DFT results

formula; system; theory; remark; isotropic ¹⁷O hyperfine constant A_iso [MHz]; anisotropic ¹⁷O hyperfine coupling constant b (A∥ = a + 2b) [MHz]; ¹⁷O CQ [MHz]; quadrupolar asymmetry parameter ηQ; local spin population from Voronoi analysis [electrons]; local s-channel spin population (PAW-sphere projection) [electrons]
monoclinic HfO₂; H–Sr complex (Hᵢ–Sr_{Hf}), charge 0, spin 1/2, about C1 symmetry, nucleus: O with 1 O at 2.08 Å and 4 Hf at 2.18 to 2.44 Å, 2.08 Å from the atom with the most spin; HSE06 hybrid DFT; this charge is never the stable one; -81.6; -67.0; -6.32; 0.05; 0.409; 0.013